DFT results

According to transition-state theory on rev-vdW-DF2//r2SCAN+rVV10, tetrakis(dimethylamido)hafnium adsorbed on a full inhibitor layer of ethanol (bound by EtOH → C2H5O* + ½ H2; 5.7 per nm²), less one molecule per cell, on clean Ru(0001) (1.57 nm² supercell, gas pressure 10 Pa) (remark: not checked against measurements; the inhibitors move aside, over an unknown barrier; with estimated vibrations) has a log10 of the equilibrium fractional coverage by the intact molecule at 250 °C, ignoring reactions of -13.5.
According to transition-state theory on rev-vdW-DF2//r2SCAN+rVV10, Mo(CO)6 adsorbed on a full inhibitor layer of acetic acid (bound by AcOH + OH* → C2H3O2* + H2O; 3.4 per nm²), less one molecule per cell, on a-SiO2 (4.1 OH/nm²) (1.45 nm² supercell, gas pressure 10 Pa) (remark: not checked against measurements; one patch of a glass that a learned potential made; the slab has a lower form; with estimated vibrations) has a log10 of the equilibrium fractional coverage by the intact molecule at 250 °C, ignoring reactions of -8.5.
At the transition-state theory on optB88-vdW//r2SCAN+rVV10 level, H2 adsorbed on amorphous Si3N4 with 4.3 NH2 and 4.3 NH per nm², carrying the product of N-H* + MoO2Br2 → N-MoO2Br* + HBr (1.16 nm² cell, gas at 10 Pa) (remark: not checked against measurements; one patch of a glass that a learned potential made; the precursor's own reaction is doubtful; the slab has a lower form) shows a log10 of the equilibrium fractional coverage by the intact molecule at 250 °C, ignoring reactions of -7.2.
At the transition-state theory on r2SCAN+rVV10 level, HfCl4 adsorbed on a full inhibitor layer of ethanol (bound by EtOH + OH* → C2H5O* + H2O; 5.4 per nm²) on amorphous Al2O3 with 7.2 OH per nm² (1.11 nm² cell, gas at 10 Pa) (remark: not checked against measurements; one patch of a glass that a learned potential made; the slab has a lower form; with estimated vibrations) shows a log10 of the equilibrium fractional coverage by the intact molecule at 250 °C, ignoring reactions of -4.4.
According to transition-state theory on optB88-vdW//r2SCAN+rVV10, Mo(CO)6 adsorbed on a full inhibitor layer of butyl(dimethylamino)dimethylsilane (bound by SiMe2(nBu)(NMe2) → SiC8H20N* + ½ H2; 2.0 per nm²), less one molecule per cell, on bare W(110) (1.48 nm² cell, gas at 10 Pa) (remark: not checked against measurements; its electronic state is in doubt; with estimated vibrations) has a log10 of the equilibrium fractional coverage by the intact molecule at 250 °C, ignoring reactions of -6.1.
At the transition-state theory on rev-vdW-DF2//r2SCAN+rVV10 level, RuO4 adsorbed on a full inhibitor layer of pyridine (bound by pyridine → C5H4N* + ½ H2; 4.5 per nm²) on clean (100) surface of TiN (1.78 nm² supercell, gas pressure 10 Pa) (remark: not checked against measurements; its electronic state is in doubt; the adsorbed precursor is ionized, so this holds only at about one per cell; with estimated vibrations) shows a log10 of the equilibrium fractional coverage by the intact molecule at 250 °C, ignoring reactions of 0.0.
According to transition-state theory on rev-vdW-DF2//r2SCAN+rVV10, MoCl5 adsorbed on a full inhibitor layer of bis(dimethylamino)dimethylsilane (bound by SiMe2(NMe2)2 → SiC6H17N2* + ½ H2; 2.0 per nm²) on clean Mo(110) (1.54 nm² supercell, gas pressure 10 Pa) (remark: not checked against measurements; the adsorbed precursor is ionized, so this holds only at about one per cell; with estimated vibrations) has a log10 of the equilibrium fractional coverage by the intact molecule at 400 °C, ignoring reactions of 0.0.
According to transition-state theory on ωB97M-V//r2SCAN+rVV10, HfCl4 adsorbed on a full inhibitor layer of ethanethiol (bound by EtSH + OH* → C2H5S* + H2O; 3.3 per nm²), less one molecule per cell, on a-HfO2 (6.7 OH/nm²) (1.19 nm² supercell, gas pressure 10 Pa) (remark: not checked against measurements; one patch of a glass that a learned potential made; with estimated vibrations) has a log10 of the equilibrium fractional coverage by the intact molecule at 250 °C, ignoring reactions of 0.0.